1. a-InGaZnO (In:Ga:Zn = 4:1:1), In atom (bonded to 6 O; 3.54 Å from the defect) at an O vacancy holding one H (charge +1; as H on metal; the missing O was bonded to 2 In and 1 Ga; nearest metals In at 2.0 Å, In at 2.2 Å, Ga at 2.9 Å, In at 3.3 Å and In at 3.9 Å): LAK on r²SCAN geometries (remark: such values missed their lab check, which had only other elements; a learned potential made the glass; includes a lasting rearrangement of the glass; the sign means little, as η is near 1) ¹¹⁵In nuclear quadrupole coupling constant (C_Q) 215 MHz
2. amorphous In-Ga oxide (In:Ga = 1:1), In atom (bonded to 5 O and 1 H; to 6 O without the defect; 2.02 Å from the defect) at an O vacancy holding one H (charge -1; as H on metal; the missing O was bonded to 3 In and 1 Ga; nearest metals Ga at 1.7 Å, In at 1.8 Å, In at 2.5 Å, Ga at 3.6 Å and Ga at 3.7 Å): r2SCAN (remark: such values missed their lab check, which had only other elements; a learned potential made the glass; metals trap two of the electrons, and in HSE06 such forms are almost never as stable as charge +1) ¹¹⁵In nuclear quadrupole coupling constant (C_Q) -256 MHz, η<sub>Q</sub> 0.88
3. amorphous In-Ga-Zn oxide (In:Ga:Zn = 2:2:1), In atom (bonded to 5 O; to 6 O without the defect; 3.60 Å from the defect) at interstitial H (charge +1; as a hydroxyl; nearest metals In at 2.4 Å, In at 2.6 Å, Ga at 2.7 Å, In at 3.1 Å and In at 3.3 Å): r2SCAN (remark: such values missed their lab check, which had only other elements; a learned potential made the glass; includes a lasting rearrangement of the glass; the sign means little, as η is near 1) ¹¹⁵In nuclear quadrupole coupling constant (C_Q) 254 MHz, η<sub>Q</sub> 0.96
4. glassy InGaZnO<sub>4</sub>, In atom (bonded to 6 O; 3.40 Å from the defect) at interstitial H (charge -1; as H on metal; nearest metals Ga at 1.6 Å, Ga at 2.6 Å, In at 2.7 Å, Zn at 2.9 Å and Ga at 3.0 Å): r2SCAN (remark: such values missed their lab check, which had only other elements; a learned potential made the glass; usually not the lowest form at this charge; the sign means little, as η is near 1) ¹¹⁵In nuclear quadrupole coupling constant (C_Q) 138 MHz, η<sub>Q</sub> 0.91
5. amorphous ternary oxide containing indium and zinc in a mole ratio of 1 to 3, In atom (bonded to 5 O; 3.28 Å from the defect) at an O vacancy holding two H (charge +2; as one H on metal and a hydroxyl; the missing O was bonded to 3 In and 1 Zn; nearest metals Zn at 2.1 Å, In at 2.1 Å, In at 2.2 Å, In at 2.7 Å and Zn at 2.8 Å): LAK on r²SCAN geometries (remark: such values missed their lab check, which had only other elements; a learned potential made the glass) ¹¹⁵In nuclear quadrupole coupling constant (C_Q) 201 MHz
6. a-InGaZnO (In:Ga:Zn = 3:1:1), In atom (bonded to 5 O at 2.06 to 2.38 Å), defect-free, quenched sample 4: r2SCAN (remark: such values missed their lab check, which had only other elements; a learned potential made the glass) ¹¹⁵In nuclear quadrupole coupling constant (C_Q) 157 MHz, η<sub>Q</sub> 0.77
7. a-InGaZnO (In:Ga:Zn = 5:1:3), In atom (bonded to 5 O; 2.75 Å from the defect) at interstitial H (charge -1; as a hydroxyl; nearest metals Zn at 2.4 Å, Ga at 2.5 Å, In at 2.6 Å, In at 2.7 Å and In at 2.8 Å): LAK on r²SCAN geometries (remark: such values missed their lab check, which had only other elements; a learned potential made the glass; metals trap two of the electrons, and in HSE06 such forms are almost never as stable as charge +1) ¹¹⁵In nuclear quadrupole coupling constant (C_Q) -371 MHz
8. glassy In<sub>2</sub>O<sub>3</sub>, In atom (bonded to 5 O; 3.33 Å from the defect) at interstitial H (charge -1; as H on metal; nearest metals In at 1.8 Å, In at 1.9 Å, In at 3.2 Å, In at 3.3 Å and In at 3.4 Å): HSE06 on r²SCAN geometries (remark: such values missed their lab check, which had only other elements; a learned potential made the glass; usually not the lowest form at this charge; includes a lasting rearrangement of the glass; the sign means little, as η is near 1) ¹¹⁵In nuclear quadrupole coupling constant (C_Q) 96 MHz
9. a-InGaZnO (In:Ga:Zn = 5:1:6), In atom (bonded to 5 O; to 4 O without the defect; 3.22 Å from the defect) at interstitial H (charge -1; as a hydroxyl; nearest metals Zn at 2.4 Å, Ga at 2.5 Å, Zn at 2.6 Å, In at 2.8 Å and In at 3.0 Å): r2SCAN (remark: such values missed their lab check, which had only other elements; a learned potential made the glass; it may ionize in a larger cell; metals trap two of the electrons, and in HSE06 such forms are almost never as stable as charge +1) ¹¹⁵In nuclear quadrupole coupling constant (C_Q) 199 MHz, η<sub>Q</sub> 0.43
10. a-InGaZnO (In:Ga:Zn = 1:1:2), In atom (neighbours O at 2.06, 2.10, 2.31 and 2.32 Å; H at 1.72 Å; nearest metal Zn at 3.08 Å; 1.72 Å from the defect) at an O vacancy holding one H (charge +1; as H on metal; the missing O was bonded to 2 In and 2 Zn; nearest metals In at 1.9 Å, Zn at 2.5 Å, In at 2.6 Å, Zn at 3.0 Å and Zn at 3.4 Å): HSE06 on r²SCAN geometries (remark: such values missed their lab check, which had only other elements; a learned potential made the glass; the sign means little, as η is near 1) ¹¹⁵In nuclear quadrupole coupling constant (C_Q) -390 MHz, η<sub>Q</sub> 0.92
11. amorphous ternary oxide containing indium and zinc in a mole ratio of 1 to 1, In atom (bonded to 5 O and 1 H; to 6 O without the defect; 2.14 Å from the defect) at an O vacancy holding one H (charge +1; as H on metal; the missing O was bonded to 3 In and 1 Zn; nearest metals Zn at 2.0 Å, In at 2.2 Å, In at 2.2 Å, In at 2.7 Å and Zn at 3.3 Å): r2SCAN (remark: such values missed their lab check, which had only other elements; a learned potential made the glass) ¹¹⁵In nuclear quadrupole coupling constant (C_Q) -97 MHz, η<sub>Q</sub> 0.85
12. a-InGaZnO (In:Ga:Zn = 4:2:3), In atom (bonded to 5 O; 3.17 Å from the defect) at interstitial H (charge +1; as a hydroxyl; nearest metals Zn at 2.3 Å, Zn at 2.4 Å, Zn at 2.8 Å, In at 2.9 Å and Zn at 2.9 Å): HSE06 on r²SCAN geometries (remark: such values missed their lab check, which had only other elements; a learned potential made the glass) ¹¹⁵In nuclear quadrupole coupling constant (C_Q) 246 MHz